Simulation summary

Crystal; Space group; System; Method; Remark; Result
Pd2Zn; Pnma, #62; r2SCAN-relaxed structure, b < a < c; r2SCAN + Boltzmann transport with a constant mean free path; "this method missed its lab check; the bands' parts of the mean Hall coefficient nearly cancel, so unequal scattering could change even its sign"; "normal Hall coefficient at 295 K (low field along a, negative for n-type conduction) -4.70 ×10⁻¹⁰ m³/C; ordinary RH (B ∥ b, B → 0, 295 K) -1.90 ×10⁻¹⁰ m³/C; ordinary Hall coefficient R0 in the low-field limit (T = 295 K, H ∥ c, negative for electrons) 1.30 ×10⁻¹⁰ m³/C; direction-averaged ordinary low-field Hall coefficient RH at 295 K (negative for electrons) -1.77 ×10⁻¹⁰ m³/C"
1T-Ta2CS2; P-3m1, #164; r²SCAN geometry; r2SCAN + Boltzmann transport with a constant mean free path; "this method missed its lab check; without dispersion, so weakly bound layers or chains may lie too far apart; the mean Hall coefficient's sign depends on the scattering that is assumed; so anisotropic that a polycrystal's value can lie far from the mean; numerically unsure, as it hardly conducts in one direction"; "normal Hall coefficient at 295 K (low field along a, negative for n-type conduction) -5.23 ×10⁻¹⁰ m³/C; ordinary Hall coefficient R0 in the low-field limit (T = 295 K, H ∥ c, negative for electrons) -4.61 ×10⁻¹⁰ m³/C; direction-averaged ordinary low-field Hall coefficient RH at 295 K (negative for electrons) -5.03 ×10⁻¹⁰ m³/C"
ZrNiP2; P4/nmm, #129; r²SCAN geometry; r2SCAN+SOC + Boltzmann transport with a constant mean free path; "the same calculation in r2SCAN missed its lab check; a component's sign depends on the scattering that is assumed; so anisotropic that a polycrystal's value can lie far from the mean"; "normal Hall coefficient at 295 K (low field along a, negative for n-type conduction) -1.83 ×10⁻¹⁰ m³/C; ordinary Hall coefficient R0 in the low-field limit (T = 295 K, H ∥ c, negative for electrons) -4.15 ×10⁻¹⁰ m³/C; direction-averaged ordinary low-field Hall coefficient RH at 295 K (negative for electrons) -2.60 ×10⁻¹⁰ m³/C"
Ti2Rh6B; Fm-3m, #225; r²SCAN geometry; r2SCAN + Boltzmann transport with a constant mean free path; "this method missed its lab check; the bands' parts of the mean Hall coefficient nearly cancel, so unequal scattering could change even its sign"; ordinary Hall coefficient for ωcτ ≪ 1 at 295 K (RH < 0 for electrons) 0.159 ×10⁻¹⁰ m³/C
CsAuCl3; Pm-3m, #221; r²SCAN geometry; HSE06 + Boltzmann transport with a constant mean free path; "the same calculation in r2SCAN missed its lab check; without dispersion, so weakly bound layers or chains may lie too far apart"; ordinary Hall coefficient for ωcτ ≪ 1 at 295 K (RH < 0 for electrons) 4.95 ×10⁻¹⁰ m³/C
Ba5Ga5Pb; P-6m2, #187; r²SCAN geometry; PBEsol + Boltzmann transport with a constant mean free path; "the same calculation in r2SCAN missed its lab check; may not be converged"; "normal Hall coefficient at 295 K (low field along a, negative for n-type conduction) 18.9 ×10⁻¹⁰ m³/C; ordinary Hall coefficient R0 in the low-field limit (T = 295 K, H ∥ c, negative for electrons) -5.22 ×10⁻¹⁰ m³/C; direction-averaged ordinary low-field Hall coefficient RH at 295 K (negative for electrons) 10.9 ×10⁻¹⁰ m³/C"
Ni5Al3; Cmmm, #65; geometry optimized at the r²SCAN level, axis convention c < a < b; PBEsol + Boltzmann transport with a constant relaxation time; the same calculation in r2SCAN missed its lab check on Hall coefficients for a constant mean free path; "normal Hall coefficient at 295 K (low field along a, negative for n-type conduction) -0.621 ×10⁻¹⁰ m³/C; ordinary RH (B ∥ b, B → 0, 295 K) -2.80 ×10⁻¹⁰ m³/C; ordinary Hall coefficient R0 in the low-field limit (T = 295 K, H ∥ c, negative for electrons) -0.529 ×10⁻¹⁰ m³/C; direction-averaged ordinary low-field Hall coefficient RH at 295 K (negative for electrons) -1.32 ×10⁻¹⁰ m³/C"
Mg2Ga; P-62c, #190; r²SCAN geometry; HSE06 + Boltzmann transport with a constant relaxation time; the same calculation in r2SCAN missed its lab check on Hall coefficients for a constant mean free path; "normal Hall coefficient at 295 K (low field along a, negative for n-type conduction) 2.17 ×10⁻¹⁰ m³/C; ordinary Hall coefficient R0 in the low-field limit (T = 295 K, H ∥ c, negative for electrons) 5.71 ×10⁻¹⁰ m³/C; direction-averaged ordinary low-field Hall coefficient RH at 295 K (negative for electrons) 3.35 ×10⁻¹⁰ m³/C"
LaTiGe3; P63/mmc, #194; r²SCAN geometry; PBEsol + Boltzmann transport with a constant mean free path; "the same calculation in r2SCAN missed its lab check; a component's sign depends on the scattering that is assumed"; "normal Hall coefficient at 295 K (low field along a, negative for n-type conduction) -5.97 ×10⁻¹⁰ m³/C; ordinary Hall coefficient R0 in the low-field limit (T = 295 K, H ∥ c, negative for electrons) -5.28 ×10⁻¹⁰ m³/C; direction-averaged ordinary low-field Hall coefficient RH at 295 K (negative for electrons) -5.74 ×10⁻¹⁰ m³/C"
Lu3Ni2Ge3; Cmcm, #63; r2SCAN-relaxed structure, a < b < c; r2SCAN + Boltzmann transport with a constant mean free path; "this method missed its lab check; so anisotropic that a polycrystal's value can lie far from the mean"; "normal Hall coefficient at 295 K (low field along a, negative for n-type conduction) -2.92 ×10⁻¹⁰ m³/C; ordinary RH (B ∥ b, B → 0, 295 K) 8.57 ×10⁻¹⁰ m³/C; ordinary Hall coefficient R0 in the low-field limit (T = 295 K, H ∥ c, negative for electrons) 9.38 ×10⁻¹⁰ m³/C; direction-averaged ordinary low-field Hall coefficient RH at 295 K (negative for electrons) 5.01 ×10⁻¹⁰ m³/C"
ZrCl; R-3m, #166; -; PBEsol + Boltzmann transport with electron-phonon scattering; "the same calculation in r2SCAN missed its lab check on Hall coefficients for a constant mean free path; without dispersion, so weakly bound layers or chains may lie too far apart; the lattice has imaginary phonons at 295 K in one or more functionals; so anisotropic that a polycrystal's value can lie far from the mean; numerically unsure, as it hardly conducts in one direction; the functionals disagree on the Hall coefficient's sign"; "normal Hall coefficient at 295 K (low field along a, negative for n-type conduction) -27.8 ×10⁻¹⁰ m³/C; ordinary Hall coefficient R0 in the low-field limit (T = 295 K, H ∥ c, negative for electrons) 40.7 ×10⁻¹⁰ m³/C; direction-averaged ordinary low-field Hall coefficient RH at 295 K (negative for electrons) -4.94 ×10⁻¹⁰ m³/C"
LaRh2B2C; I4/mmm, #139; r²SCAN geometry; r2SCAN+SOC + Boltzmann transport with a constant mean free path; the same calculation in r2SCAN missed its lab check; "normal Hall coefficient at 295 K (low field along a, negative for n-type conduction) 1.98 ×10⁻¹⁰ m³/C; ordinary Hall coefficient R0 in the low-field limit (T = 295 K, H ∥ c, negative for electrons) 2.52 ×10⁻¹⁰ m³/C; direction-averaged ordinary low-field Hall coefficient RH at 295 K (negative for electrons) 2.16 ×10⁻¹⁰ m³/C"
ScNiSi3; Cmmm, #65; geometry optimized at the r²SCAN level, axis convention c < a < b; LAK + Boltzmann transport with a constant mean free path; "the same calculation in r2SCAN missed its lab check; a component's sign depends on the scattering that is assumed; so anisotropic that a polycrystal's value can lie far from the mean"; "normal Hall coefficient at 295 K (low field along a, negative for n-type conduction) -1.67 ×10⁻¹⁰ m³/C; ordinary RH (B ∥ b, B → 0, 295 K) 4.24 ×10⁻¹⁰ m³/C; ordinary Hall coefficient R0 in the low-field limit (T = 295 K, H ∥ c, negative for electrons) -1.90 ×10⁻¹⁰ m³/C; direction-averaged ordinary low-field Hall coefficient RH at 295 K (negative for electrons) 0.225 ×10⁻¹⁰ m³/C"
YNi2B2; C2/c; r2SCAN structure, axes b < c < a; r2SCAN+SOC + Boltzmann transport with a constant mean free path; "the same calculation in r2SCAN missed its lab check; so anisotropic that a polycrystal's value can lie far from the mean"; direction-averaged ordinary low-field Hall coefficient RH at 295 K (negative for electrons) 0.568 ×10⁻¹⁰ m³/C
CaPtAs; I41md; r2SCAN structure; r2SCAN+SOC + Boltzmann transport with a constant relaxation time; "the same calculation in r2SCAN missed its lab check on Hall coefficients for a constant mean free path; a component's sign depends on the scattering that is assumed; so anisotropic that a polycrystal's value can lie far from the mean"; "normal Hall coefficient at 295 K (low field along a, negative for n-type conduction) 5.69 ×10⁻¹⁰ m³/C; ordinary Hall coefficient R0 in the low-field limit (T = 295 K, H ∥ c, negative for electrons) -0.442 ×10⁻¹⁰ m³/C; direction-averaged ordinary low-field Hall coefficient RH at 295 K (negative for electrons) 3.65 ×10⁻¹⁰ m³/C"
LaAu; Pnma, #62; structure optimized with r2SCAN, axes chosen so that a > c > b; r2SCAN + Boltzmann transport with a constant relaxation time; "this method missed its lab check on Hall coefficients for a constant mean free path; a component's sign depends on the scattering that is assumed"; "normal Hall coefficient at 295 K (low field along a, negative for n-type conduction) 7.11 ×10⁻¹⁰ m³/C; ordinary RH (B ∥ b, B → 0, 295 K) -2.30 ×10⁻¹⁰ m³/C; ordinary Hall coefficient R0 in the low-field limit (T = 295 K, H ∥ c, negative for electrons) -7.89 ×10⁻¹⁰ m³/C; direction-averaged ordinary low-field Hall coefficient RH at 295 K (negative for electrons) -1.02 ×10⁻¹⁰ m³/C"
L12 ZrRh3; Pm-3m; r2SCAN structure; PBEsol + Boltzmann transport with a constant mean free path; the same calculation in r2SCAN missed its lab check; ordinary Hall coefficient for ωcτ ≪ 1 at 295 K (RH < 0 for electrons) 1.29 ×10⁻¹⁰ m³/C
Li2AuBi; F-43m, #216; r²SCAN geometry; LAK + Boltzmann transport with a constant mean free path; "the same calculation in r2SCAN missed its lab check; the lattice has imaginary phonons at 295 K in one or more functionals"; ordinary Hall coefficient for ωcτ ≪ 1 at 295 K (RH < 0 for electrons) -8.54 ×10⁻¹⁰ m³/C
La2Ni2In; Pbam, #55; geometry optimized at the r²SCAN level, axis convention c < a < b; r2SCAN+SOC + Boltzmann transport with a constant mean free path; "the same calculation in r2SCAN missed its lab check; so anisotropic that a polycrystal's value can lie far from the mean"; "normal Hall coefficient at 295 K (low field along a, negative for n-type conduction) 1.43 ×10⁻¹⁰ m³/C; ordinary RH (B ∥ b, B → 0, 295 K) -1.50 ×10⁻¹⁰ m³/C; ordinary Hall coefficient R0 in the low-field limit (T = 295 K, H ∥ c, negative for electrons) -11.1 ×10⁻¹⁰ m³/C; direction-averaged ordinary low-field Hall coefficient RH at 295 K (negative for electrons) -3.72 ×10⁻¹⁰ m³/C"
Lu2AlSi2; Immm, #71; r2SCAN-relaxed structure, a < b < c; r2SCAN + Boltzmann transport with a constant relaxation time; "this method missed its lab check on Hall coefficients for a constant mean free path; so anisotropic that a polycrystal's value can lie far from the mean"; "normal Hall coefficient at 295 K (low field along a, negative for n-type conduction) 3.71 ×10⁻¹⁰ m³/C; ordinary RH (B ∥ b, B → 0, 295 K) 6.46 ×10⁻¹⁰ m³/C; ordinary Hall coefficient R0 in the low-field limit (T = 295 K, H ∥ c, negative for electrons) 2.17 ×10⁻¹⁰ m³/C; direction-averaged ordinary low-field Hall coefficient RH at 295 K (negative for electrons) 4.11 ×10⁻¹⁰ m³/C"
Pd5AlI2; I4/mmm, #139; r²SCAN geometry; r2SCAN+SOC + Boltzmann transport with a constant mean free path; "the same calculation in r2SCAN missed its lab check; without dispersion, so weakly bound layers or chains may lie too far apart; so anisotropic that a polycrystal's value can lie far from the mean"; "normal Hall coefficient at 295 K (low field along a, negative for n-type conduction) -1.49 ×10⁻¹⁰ m³/C; ordinary Hall coefficient R0 in the low-field limit (T = 295 K, H ∥ c, negative for electrons) -5.07 ×10⁻¹⁰ m³/C; direction-averaged ordinary low-field Hall coefficient RH at 295 K (negative for electrons) -2.68 ×10⁻¹⁰ m³/C"
Zr2PdH2; I4/mmm, #139; r²SCAN geometry; r2SCAN + Boltzmann transport with a constant relaxation time; this method missed its lab check on Hall coefficients for a constant mean free path; "normal Hall coefficient at 295 K (low field along a, negative for n-type conduction) -0.888 ×10⁻¹⁰ m³/C; ordinary Hall coefficient R0 in the low-field limit (T = 295 K, H ∥ c, negative for electrons) 0.423 ×10⁻¹⁰ m³/C; direction-averaged ordinary low-field Hall coefficient RH at 295 K (negative for electrons) -0.451 ×10⁻¹⁰ m³/C"
Y2Au2Sn; P42/mnm, #136; r²SCAN geometry; r2SCAN+SOC + Boltzmann transport with a constant mean free path; "the same calculation in r2SCAN missed its lab check; so anisotropic that a polycrystal's value can lie far from the mean"; "normal Hall coefficient at 295 K (low field along a, negative for n-type conduction) -7.57 ×10⁻¹⁰ m³/C; ordinary Hall coefficient R0 in the low-field limit (T = 295 K, H ∥ c, negative for electrons) 4.27 ×10⁻¹⁰ m³/C; direction-averaged ordinary low-field Hall coefficient RH at 295 K (negative for electrons) -3.62 ×10⁻¹⁰ m³/C"
RbAgF3; I4/mcm, #140; r²SCAN geometry; PBEsol + Boltzmann transport with a constant relaxation time; "the same calculation in r2SCAN missed its lab check on Hall coefficients for a constant mean free path; the mean Hall coefficient's sign depends on the scattering that is assumed"; "normal Hall coefficient at 295 K (low field along a, negative for n-type conduction) 2.27 ×10⁻¹⁰ m³/C; ordinary Hall coefficient R0 in the low-field limit (T = 295 K, H ∥ c, negative for electrons) 7.92 ×10⁻¹⁰ m³/C; direction-averaged ordinary low-field Hall coefficient RH at 295 K (negative for electrons) 4.16 ×10⁻¹⁰ m³/C"
La7Ni16; I-42m, #121; r²SCAN geometry; HSE06 + Boltzmann transport with a constant relaxation time; the same calculation in r2SCAN missed its lab check on Hall coefficients for a constant mean free path; "normal Hall coefficient at 295 K (low field along a, negative for n-type conduction) 14.5 ×10⁻¹⁰ m³/C; ordinary Hall coefficient R0 in the low-field limit (T = 295 K, H ∥ c, negative for electrons) 15.8 ×10⁻¹⁰ m³/C; direction-averaged ordinary low-field Hall coefficient RH at 295 K (negative for electrons) 15.0 ×10⁻¹⁰ m³/C"
Pt5AlP; P4/mmm, #123; r²SCAN geometry; PBEsol + Boltzmann transport with a constant mean free path; "the same calculation in r2SCAN missed its lab check; a component's sign depends on the scattering that is assumed"; "normal Hall coefficient at 295 K (low field along a, negative for n-type conduction) -1.61 ×10⁻¹⁰ m³/C; ordinary Hall coefficient R0 in the low-field limit (T = 295 K, H ∥ c, negative for electrons) 18.3 ×10⁻¹⁰ m³/C; direction-averaged ordinary low-field Hall coefficient RH at 295 K (negative for electrons) 5.02 ×10⁻¹⁰ m³/C"
Sc3GaC; Pm-3m, #221; -; r2SCAN + Boltzmann transport with electron-phonon scattering; "this method missed its lab check on Hall coefficients for a constant mean free path; its Fermi surface is small, so slight doping could change this greatly"; "ordinary Hall coefficient for ωcτ ≪ 1 at 295 K (RH < 0 for electrons) -107 ×10⁻¹⁰ m³/C; phonon-limited Hall mobility μH at 295 K 260 cm2/V·s"
SrHg3; P63/mmc, #194; r²SCAN geometry; r2SCAN+SOC + Boltzmann transport with a constant mean free path; "the same calculation in r2SCAN missed its lab check; a component's sign depends on the scattering that is assumed"; "normal Hall coefficient at 295 K (low field along a, negative for n-type conduction) -3.87 ×10⁻¹⁰ m³/C; ordinary Hall coefficient R0 in the low-field limit (T = 295 K, H ∥ c, negative for electrons) 1.67 ×10⁻¹⁰ m³/C; direction-averaged ordinary low-field Hall coefficient RH at 295 K (negative for electrons) -2.02 ×10⁻¹⁰ m³/C"
A15 Zr3Hg; -; r²SCAN geometry; r2SCAN + Boltzmann transport with a constant mean free path; this method missed its lab check; ordinary Hall coefficient for ωcτ ≪ 1 at 295 K (RH < 0 for electrons) 3.29 ×10⁻¹⁰ m³/C
La2Ir7; R-3m, #166; r²SCAN geometry; PBEsol + Boltzmann transport with a constant relaxation time; the same calculation in r2SCAN missed its lab check on Hall coefficients for a constant mean free path; "normal Hall coefficient at 295 K (low field along a, negative for n-type conduction) 4.32 ×10⁻¹⁰ m³/C; ordinary Hall coefficient R0 in the low-field limit (T = 295 K, H ∥ c, negative for electrons) 2.52 ×10⁻¹⁰ m³/C; direction-averaged ordinary low-field Hall coefficient RH at 295 K (negative for electrons) 3.72 ×10⁻¹⁰ m³/C"
CaPtIn2; Cmcm; r2SCAN structure, axes a < c < b; r2SCAN + Boltzmann transport with a constant mean free path; "this method missed its lab check; the bands' parts of the mean Hall coefficient nearly cancel, so unequal scattering could change even its sign"; "normal Hall coefficient at 295 K (low field along a, negative for n-type conduction) 0.386 ×10⁻¹⁰ m³/C; ordinary RH (B ∥ b, B → 0, 295 K) 2.51 ×10⁻¹⁰ m³/C; ordinary Hall coefficient R0 in the low-field limit (T = 295 K, H ∥ c, negative for electrons) -2.08 ×10⁻¹⁰ m³/C; direction-averaged ordinary low-field Hall coefficient RH at 295 K (negative for electrons) 0.271 ×10⁻¹⁰ m³/C"
LaNiGa2; Cmmm, #65; geometry optimized at the r²SCAN level, axis convention a < c < b; r2SCAN + Boltzmann transport with a constant relaxation time; "this method missed its lab check on Hall coefficients for a constant mean free path; so anisotropic that a polycrystal's value can lie far from the mean"; "normal Hall coefficient at 295 K (low field along a, negative for n-type conduction) -0.362 ×10⁻¹⁰ m³/C; ordinary RH (B ∥ b, B → 0, 295 K) 0.970 ×10⁻¹⁰ m³/C; ordinary Hall coefficient R0 in the low-field limit (T = 295 K, H ∥ c, negative for electrons) 5.41 ×10⁻¹⁰ m³/C; direction-averaged ordinary low-field Hall coefficient RH at 295 K (negative for electrons) 2.01 ×10⁻¹⁰ m³/C"